DFT results

Within GGA-PBEsol, TiO2 (titanium dioxide) (Fd-3m) (in the SnO2 lattice) is found to have a nearest-neighbor distance averaged over all atoms of 1.914 Å and an average Ti-site bond length (4 nearest neighbors) of 1.914 Å.
InGaAs2 (P3m1) (on the lattice of InGaSb2) was studied in DFT-LDA, where its nearest-neighbor distance averaged over all atoms equals 2.662 Å and its average As-site bond length (4 nearest neighbors) equals 2.715 Å.
ZrNiGe (F-43m) (on the lattice of TiNiGe) was studied in GGA-PBEsol, where its nearest-neighbor distance averaged over all atoms equals 2.421 Å and its average Zr-site bond length (4 nearest neighbors) equals 2.421 Å.
Within GGA-PBE, a nanosheet of O1 Sb2 Se2 is found to have a nearest-neighbor distance averaged over all atoms of 2.527 Å, a thickness d from the bottommost to the topmost atom of 11.60 Å, a lattice parameter a of 3.964 Å and a mean distance between the Sb site and its first-shell neighbors of 2.586 Å.
wurtzite aluminum nitride (P63mc) (in the WN lattice) was studied in GGA-PBEsol, where its nearest-neighbor distance averaged over all atoms equals 1.784 Å and its average Al-site bond length (4 nearest neighbors) equals 1.982 Å.
Within DFT-LDA, Li1 Mg2 Sn1 (Cm) (shear strain of +1.5% between the [100] and [010] directions) is found to have a nearest-neighbor distance averaged over all atoms of 2.952 Å, a shortest Mg–neighbor distance in the first coordination shell of 3.007 Å and a longest Mg bond length in the first coordination shell of 3.330 Å.
Within GGA-PBE, Ca3 F8 Mg1 (Cmmm) ((010) plane strained biaxially by -3%, remaining dimensions unchanged) is found to have a nearest-neighbor distance averaged over all atoms of 2.224 Å, a shortest Mg–neighbor distance in the first coordination shell of 2.162 Å and a longest Mg bond length in the first coordination shell of 2.241 Å.
Hf1 Se4 Zr1 (P-4m2) (in the HfTiSe4 lattice) was studied in GGA-PBE, where its nearest-neighbor distance averaged over all atoms equals 2.652 Å and its average Zr-site bond length (4 nearest neighbors) equals 2.658 Å.
AgCuAl2 (P2/m) (+2.4% biaxial strain in the (001) plane, other dimensions held) was studied in GGA-PBE, where its nearest-neighbor distance averaged over all atoms equals 2.716 Å, its shortest Cu–neighbor distance in the first coordination shell equals 2.716 Å and its longest Cu bond length in the first coordination shell equals 2.969 Å.
Al1 Ga2 N3 (Cm) ((001) plane strained biaxially by +1.5%, remaining dimensions unchanged) was studied in GGA-PBE, where its nearest-neighbor distance averaged over all atoms equals 1.946 Å, its shortest Al–neighbor distance in the first coordination shell equals 1.910 Å and its longest Al bond length in the first coordination shell equals 1.945 Å.
In4SeS3 (Pm) (+2.4% shear strain between [001] and [010]) was studied in GGA-PBEsol, where its nearest-neighbor distance averaged over all atoms equals 2.539 Å, its shortest In–neighbor distance in the first coordination shell equals 2.511 Å and its longest In bond length in the first coordination shell equals 2.780 Å.
Nb1 S3 Te1 Zr1 (P3m1) (in the ZrReS3Te lattice) was studied in PBE+D3(BJ), where its nearest-neighbor distance averaged over all atoms equals 2.565 Å and its average Nb-site bond length (6 nearest neighbors) equals 2.486 Å.